Simulation summary

At the r2SCAN+U level, CoSnF$_{6}$ in R$\bar{3}$, No. 148 (temperature: 600 K) shows a 3rd-order/2nd-order force ratio in percent for thermal displacements with classical statistics of 27, a four-phonon percentage of the total scattering rate of heat-carrying phonons of 25 and a percentage contribution of tunneling to thermal conductivity of 19.
At the DFT (r2SCAN) level, Ba4Nb2TeO12 in R3m (at 300 K) shows a 3rd-order/2nd-order force ratio in percent for thermal displacements with classical statistics of 15, a four-phonon percentage of the total scattering rate of heat-carrying phonons of 10 and a percentage contribution of tunneling to thermal conductivity of 18.
At the DFT (r2SCAN) level, scheelite HfGeO$_{4}$ (temperature: 600 K) shows a 3rd-order/2nd-order force ratio in percent for thermal displacements with classical statistics of 17, a four-phonon percentage of the total scattering rate of heat-carrying phonons of 4 and a percentage contribution of tunneling to thermal conductivity of 9.
According to DFT (r2SCAN), Ca$_{2}$GaRuO$_{6}$ in P2$_{1}$/c, No. 14 (temperature: 300 K) has a 3rd-order/2nd-order force ratio in percent for thermal displacements with classical statistics of 15, a four-phonon percentage of the total scattering rate of heat-carrying phonons of 6 and a percentage contribution of tunneling to thermal conductivity of 9.
According to DFT (r2SCAN), SrSi$_{7}$P$_{10}$ in P1, No. 1 (temperature: 600 K) has a 3rd-order/2nd-order force ratio in percent for thermal displacements with classical statistics of 21, a four-phonon percentage of the total scattering rate of heat-carrying phonons of 21 and a percentage contribution of tunneling to thermal conductivity of 33.
According to DFT (r2SCAN), Zr$_{3}$O$_{3}$N$_{2}$ in Cm, No. 8 (temperature: 600 K) has a 3rd-order/2nd-order force ratio in percent for thermal displacements with classical statistics of 18, a four-phonon percentage of the total scattering rate of heat-carrying phonons of 10 and a percentage contribution of tunneling to thermal conductivity of 12.
At the DFT (r2SCAN) level, ZnPdF$_{6}$ in R$\bar{3}$, No. 148 (temperature: 600 K) shows a 3rd-order/2nd-order force ratio in percent for thermal displacements with classical statistics of 24, a four-phonon percentage of the total scattering rate of heat-carrying phonons of 17 and a percentage contribution of tunneling to thermal conductivity of 13.
At the DFT (r2SCAN) level, YHSe in P$\bar{6}$m2, No. 187 (temperature: 600 K) shows a 3rd-order/2nd-order force ratio in percent for thermal displacements with classical statistics of 20, a four-phonon percentage of the total scattering rate of heat-carrying phonons of 23 and a percentage contribution of tunneling to thermal conductivity of 1.
At the DFT (r2SCAN) level, Na$_{6}$CdO$_{4}$ in P4$_{2}$/nmc, No. 137 (temperature: 300 K) shows a 3rd-order/2nd-order force ratio in percent for thermal displacements with classical statistics of 25, a four-phonon percentage of the total scattering rate of heat-carrying phonons of 6 and a percentage contribution of tunneling to thermal conductivity of 13.
According to DFT (r2SCAN), BaVS$_{3}$ in Cc, No. 9 (temperature: 600 K) has a 3rd-order/2nd-order force ratio in percent for thermal displacements with classical statistics of 26, a four-phonon percentage of the total scattering rate of heat-carrying phonons of 18 and a percentage contribution of tunneling to thermal conductivity of 28.
At the DFT (r2SCAN) level, Sn$_{2}$OF$_{5}$ in C2/m, No. 12 (temperature: 300 K) shows a 3rd-order/2nd-order force ratio in percent for thermal displacements with classical statistics of 18, a four-phonon percentage of the total scattering rate of heat-carrying phonons of 25 and a percentage contribution of tunneling to thermal conductivity of 30.
At the DFT (r2SCAN) level, Y$_{3}$ONTe$_{2}$ in Pnma, No. 62 (temperature: 300 K) shows a 3rd-order/2nd-order force ratio in percent for thermal displacements with classical statistics of 15, a four-phonon percentage of the total scattering rate of heat-carrying phonons of 7 and a percentage contribution of tunneling to thermal conductivity of 6.
According to r2SCAN+rVV10, Ba6N2Te3 in R-3c (at 300 K) has a 3rd-order/2nd-order force ratio in percent for thermal displacements with classical statistics of 18, a four-phonon percentage of the total scattering rate of heat-carrying phonons of 8 and a percentage contribution of tunneling to thermal conductivity of 21.
At the r2SCAN+rVV10 level, ErSCl in Pmmn, No. 59 (temperature: 600 K) shows a 3rd-order/2nd-order force ratio in percent for thermal displacements with classical statistics of 27, a four-phonon percentage of the total scattering rate of heat-carrying phonons of 28 and a percentage contribution of tunneling to thermal conductivity of 5.
According to DFT (r2SCAN), GaTaO$_{4}$ in Pna2$_{1}$, No. 33 (temperature: 300 K) has a 3rd-order/2nd-order force ratio in percent for thermal displacements with classical statistics of 14, a four-phonon percentage of the total scattering rate of heat-carrying phonons of 6 and a percentage contribution of tunneling to thermal conductivity of 14.
According to r2SCAN+U, VMoO5 in Cm (at 600 K) has a 3rd-order/2nd-order force ratio in percent for thermal displacements with classical statistics of 22, a four-phonon percentage of the total scattering rate of heat-carrying phonons of 17 and a percentage contribution of tunneling to thermal conductivity of 15.
According to DFT (r2SCAN), Er$_{2}$SiO$_{4}$S in Cmce, No. 64 (temperature: 600 K) has a 3rd-order/2nd-order force ratio in percent for thermal displacements with classical statistics of 19, a four-phonon percentage of the total scattering rate of heat-carrying phonons of 11 and a percentage contribution of tunneling to thermal conductivity of 27.
At the DFT (r2SCAN) level, NiPt$_{3}$Si$_{4}$ in P2$_{1}$/m, No. 11 (temperature: 300 K) shows a 3rd-order/2nd-order force ratio in percent for thermal displacements with classical statistics of 18, a four-phonon percentage of the total scattering rate of heat-carrying phonons of 8 and a percentage contribution of tunneling to thermal conductivity of 4.
According to DFT (r2SCAN), SrNb$_{2}$O$_{6}$ in C2/m, No. 12 (temperature: 600 K) has a 3rd-order/2nd-order force ratio in percent for thermal displacements with classical statistics of 21, a four-phonon percentage of the total scattering rate of heat-carrying phonons of 12 and a percentage contribution of tunneling to thermal conductivity of 14.
At the r2SCAN+U level, BaNi(PO4)2 in P-3 (at 600 K) shows a 3rd-order/2nd-order force ratio in percent for thermal displacements with classical statistics of 20, a four-phonon percentage of the total scattering rate of heat-carrying phonons of 16 and a percentage contribution of tunneling to thermal conductivity of 19.
According to DFT (r2SCAN), Ba$_{2}$ZnGe$_{2}$O$_{7}$ in P$\bar{4}$2$_{1}$m, No. 113 (temperature: 600 K) has a 3rd-order/2nd-order force ratio in percent for thermal displacements with classical statistics of 23, a four-phonon percentage of the total scattering rate of heat-carrying phonons of 22 and a percentage contribution of tunneling to thermal conductivity of 34.
According to DFT (r2SCAN), ZnScAlO$_{4}$ in Imma, No. 74 (temperature: 300 K) has a 3rd-order/2nd-order force ratio in percent for thermal displacements with classical statistics of 14, a four-phonon percentage of the total scattering rate of heat-carrying phonons of 4 and a percentage contribution of tunneling to thermal conductivity of 3.
According to r2SCAN+U, LaCo$_{3}$Cr$_{4}$O$_{12}$ in Im$\bar{3}$, No. 204 (temperature: 300 K) has a 3rd-order/2nd-order force ratio in percent for thermal displacements with classical statistics of 13, a four-phonon percentage of the total scattering rate of heat-carrying phonons of 4 and a percentage contribution of tunneling to thermal conductivity of 4.
According to r2SCAN+U, BiNiTaO$_{6}$ in P4$_{2}$nm, No. 102 (temperature: 300 K) has a 3rd-order/2nd-order force ratio in percent for thermal displacements with classical statistics of 15, a four-phonon percentage of the total scattering rate of heat-carrying phonons of 5 and a percentage contribution of tunneling to thermal conductivity of 5.
According to DFT (r2SCAN), SrGe$_{2}$O$_{5}$ in P$\bar{1}$, No. 2 (temperature: 600 K) has a 3rd-order/2nd-order force ratio in percent for thermal displacements with classical statistics of 21, a four-phonon percentage of the total scattering rate of heat-carrying phonons of 11 and a percentage contribution of tunneling to thermal conductivity of 26.
According to DFT (r2SCAN), AlGd<sub>3</sub>MnS<sub>7</sub> in P6<sub>3</sub>, hexagonal (at a temperature of 300 K) has a 3rd-order/2nd-order force ratio in percent for thermal displacements with classical statistics of 17, a four-phonon percentage of the total scattering rate of heat-carrying phonons of 5 and a percentage contribution of tunneling to thermal conductivity of 12.
According to r2SCAN+rVV10, hexagonal HgO (temperature: 300 K) has a 3rd-order/2nd-order force ratio in percent for thermal displacements with classical statistics of 19, a four-phonon percentage of the total scattering rate of heat-carrying phonons of 19 and a percentage contribution of tunneling to thermal conductivity of 7.
According to r2SCAN+rVV10, Ba$_{2}$CaAl$_{2}$As$_{4}$ in C2/m, No. 12 (temperature: 600 K) has a 3rd-order/2nd-order force ratio in percent for thermal displacements with classical statistics of 27, a four-phonon percentage of the total scattering rate of heat-carrying phonons of 12 and a percentage contribution of tunneling to thermal conductivity of 9.
At the r2SCAN+rVV10 level, CaAl4Te7 in Pmn21 (at 600 K) shows a 3rd-order/2nd-order force ratio in percent for thermal displacements with classical statistics of 27, a four-phonon percentage of the total scattering rate of heat-carrying phonons of 15 and a percentage contribution of tunneling to thermal conductivity of 18.
According to DFT (r2SCAN), BaAuF$_{6}$ in P$\bar{1}$, No. 2 (temperature: 300 K) has a 3rd-order/2nd-order force ratio in percent for thermal displacements with classical statistics of 20, a four-phonon percentage of the total scattering rate of heat-carrying phonons of 10 and a percentage contribution of tunneling to thermal conductivity of 9.
At the DFT (r2SCAN) level, KMgP in P4/nmm (at 300 K) shows a 3rd-order/2nd-order force ratio in percent for thermal displacements with classical statistics of 18, a four-phonon percentage of the total scattering rate of heat-carrying phonons of 9 and a percentage contribution of tunneling to thermal conductivity of 2.
At the DFT (r2SCAN) level, Ba$_{3}$WO$_{6}$ in R$\bar{3}$, No. 148 (temperature: 600 K) shows a 3rd-order/2nd-order force ratio in percent for thermal displacements with classical statistics of 24, a four-phonon percentage of the total scattering rate of heat-carrying phonons of 9 and a percentage contribution of tunneling to thermal conductivity of 29.